When AlCuPt2 (P4/mmm) is calculated with hybrid DFT (HSE06), the density of states within about 0.2 eV of the Fermi level is 0.155 states/eV per atom and the mean Fermi velocity is 8.205 10⁵ m/s.